Formula  Symmetry  Case  Functional  Remark  Electronic DOS in a window of about ±0.4 eV centered on the Fermi energy [states/eV per atom]
MgLa2Au3Ga4  P-4m2  neutral interstitial magnesium, simulation box of 30 atoms  r²SCAN+SOC  -  0.395
Zr5TiN6  P-3m1  tin incorporated on the titanium sublattice, on 1 of 4 sublattice sites  DFT (r2SCAN)  -  0.351
IrAl3  P63/mmc  lithium incorporated on the iridium sublattice, x_Li = 12.5%  DFT (PBEsol)  -  0.272
Co2PtTe4  Fd-3m  -  DFT (r2SCAN)  -  0.409
LaTi2Rh2  I4/mmm  neutral Ti-on-La antisite, 25-atom cell  HISS  doubtful: a missing or small moment may come from starting with too little spin, or none  0.755
AgIn2Sn2  I4mm  -  GAM  -  0.458
RuCuAl6  P2/m  neutral Cu vacancy, 32-atom cell  N12  -  0.424
Cu2Al3  P-3m1  silicon incorporated on the aluminum sublattice (6-fold site), on 1 of 18 sublattice sites  DFT (r2SCAN)  -  0.242
SrIrSiGe2  Fmm2  -  rMS-RPBEl  -  0.364
MgLaGa2Al  I-4m2  neutral antisite lanthanum on the magnesium sublattice, simulation box of 25 atoms  r²SCAN+SOC  -  0.455
TaMoN  P4/nmm  lead incorporated on the tantalum sublattice, on 1 of 8 sublattice sites  r²SCAN+SOC  -  0.306
La2Ir3CoSi4  P-4m2  -  HISS  -  0.249